Calculations on rhombohedral BiLi2NaI6 (space group No. 146) (under biaxial strain of +3% in the (0001) plane) with DD-RSH-CAM+SOC yield a calculated bandgap energy of 2.89 eV.